DFT-HSE06 run on MnRhAs(11-20) slab [#186], film 8.1 angstroms in thickness finished: electronic density of states near the Fermi level (within about 0.2 eV) = 0.333 states/eV per atom, spin polarisation near the Fermi level = 8.11 %, highest spin magnetic moment among all atomic sites = 4.226 Bohr magnetons
WC run on B2 LaAg(110) slab, film 10.6 angstroms in thickness finished: electronic density of states near the Fermi level (within about 0.2 eV) = 1.168 states/eV per atom